Computed values

Task: estimate the PBEsol result for intermetallic CoRuPd4Al6 (I4/mmm) (remark: doubtful: the cell and its end members may not have kept one structure).
Answer: energy relative to the composition-weighted average of CoPd2Al3 and RuPd2Al3 in their P4/mmm forms 4.086 meV atom⁻¹